Calculated properties

| Crystal | System | Method | Remark | Result |
|---|---|---|---|---|
| gas-phase silylation MoH2Cp2 + SiHCl3 → MoH(SiCl3)Cp2 + H2 | - | ωB97M-V//ωB97X-D3(BJ) | not checked against measurements; part of the path wasn't followed, so the barrier may be higher | activation enthalpy at 298 K (from separated reactants, singlet path) 148.3 kJ/mol |
| reaction of HfCl3I with HI to form HfCl2I2 and HCl in the gas phase | - | ωB97M-V//ωB97X-D3(BJ) | this method missed its lab check on activation energies | activation enthalpy at 298 K (from separated reactants, singlet path) 42.3 kJ/mol |
| Al(CH3CH(CH3)O)(CH3)2(g) + HI(g) → Al(CH3CH(CH3)O)(CH3)I(g) + CH4(g) | - | r²SCAN-D4//ωB97X-D3(BJ) | the same calculation in ωB97M-V missed its lab check on activation energies | activation enthalpy at 298 K (from separated reactants, singlet path) -6.7 kJ/mol |
| bimolecular gas-phase exchange RuH2(O)F2 + SiH4 → RuH3(O)F + SiH3F | - | r²SCAN-D4//ωB97X-D3(BJ) | not checked against measurements; a species has a lower, rearranged form | activation enthalpy at 298 K (from separated reactants, singlet path) 16.9 kJ/mol |
| reaction of Pt(CH3O)(CH3)(CO)2 with CH3OH to form Pt(CH3O)2(CO)2 and CH4 in the gas phase | - | ωB97M-V//ωB97X-D3(BJ) | this method missed its lab check on activation energies | activation enthalpy at 298 K (from separated reactants, singlet path) 194.6 kJ/mol |
| Rh(C2H4)2(acac) + HBr → RhH(C2H4)2(acac)Br (gas phase, oxidative addition) | acac: acetylacetonate | PW6B95-D3(BJ)//ωB97X-D3(BJ) | the same calculation in ωB97M-V missed its lab check on activation energies; part of the path wasn't followed, so the barrier may be higher | activation enthalpy at 298 K (from separated reactants, singlet path) 33.5 kJ/mol |
| reaction of Si(CH3)3(OH) with H2O to form Si(CH3)2(OH)2 and CH4 in the gas phase | - | CCSD(T)//ωB97X-D3(BJ) | the same calculation in ωB97M-V missed its lab check on activation energies | activation enthalpy at 298 K (from separated reactants, singlet path) 183.4 kJ/mol |
| reaction of MoF6 with CH3CH2OH to form Mo(CH3CH2O)F5 and HF in the gas phase | - | PBE0-D3(BJ)//ωB97X-D3(BJ) | the same calculation in ωB97M-V missed its lab check on activation energies | activation enthalpy at 298 K (from separated reactants, singlet path) 36.8 kJ/mol |
| silylation channel of the gas-phase Al(CH3)2Cl + Si2Cl6 reaction leading to Al(SiCl3)(CH3)2 + SiCl4 | - | PW6B95-D3(BJ)//ωB97X-D3(BJ) | not checked against measurements | activation enthalpy at 298 K (from separated reactants, singlet path) 122.0 kJ/mol |
| reaction of TiBr3Cl with HCl to form TiBr2Cl2 and HBr in the gas phase | - | r²SCAN-D4//ωB97X-D3(BJ) | the same calculation in ωB97M-V missed its lab check on activation energies | activation enthalpy at 298 K (from separated reactants, singlet path) 39.5 kJ/mol |
| gas-phase abstraction Rh(EtCp)(chd) + OH → Rh(cyclo[CH2CHCHCHCHCH])(EtCp) + H2O | chd: 1,3-cyclohexadiene | ωB97M-V//ωB97X-D3(BJ) | this method missed its lab check on activation energies; part of the path wasn't followed, so the barrier may be higher | activation enthalpy at 298 K (from separated reactants, doublet path) -64.2 kJ/mol |
| gas-phase oxidative addition of SiH2Cl2 to Rh(CH2CHCH2)(CO) to form Rh(CH2CHCH2)(SiH2Cl)Cl(CO) | - | r²SCAN-D4//ωB97X-D3(BJ) | the same calculation in ωB97M-V missed its lab check on activation energies; part of the path wasn't followed, so the barrier may be higher; a lower saddle may exist | activation enthalpy at 298 K (from separated reactants, singlet path) -70.9 kJ/mol |